Within optB88-vdW//rev-vdW-DF2, the SiH2I2* → SiHI2* + H* elementary reaction on Si-terminated PtSi ((011) facet, axes b < a < c) with an Pt precoverage of 17.7 per nm² (supercell area of 1.58 nm²) (remark: not checked against measurements; an adsorbed state may be short-lived; it may split as it lands; a pose with a barely broken bond is lower) is found to have a reaction energy (each species adsorbed separately) of -1.01 eV.
the reaction AlH(CH3)Cl* → Al(CH3)Cl* + H* on Al-terminated Ni2Al3(10-11) was studied in optB88-vdW//rev-vdW-DF2 (remark: this method puts whole depositions too far uphill), where its reaction energy (each species adsorbed separately) equals 0.26 eV.
Within r²SCAN on r²SCAN+rVV10 geometries, the reaction Si-O + HBr → Si-Br + H-O of one molecule with one Si-O bond in amorphous SiO2 with one OH group per six Si atoms (Si36O75H6 model) (at a typical Si–O–Si linkage of 156°, breaking bond 1.61 Å, target Si bonded to 4 O, leaving O to 2 Si) (remark: the same calculation in r2SCAN+rVV10 missed its lab check on reaction energies; the glass is a bond-switching model) is found to have a reaction energy (from the free gas and the empty glass, negative if favourable) of 1.40 eV.
Within optB88-vdW//rev-vdW-DF2, BH2F* dissociation to BH2* + F* at the (100) surface of rhodium (remark: not checked against measurements) is found to have a reaction energy (each species adsorbed separately) of -1.09 eV.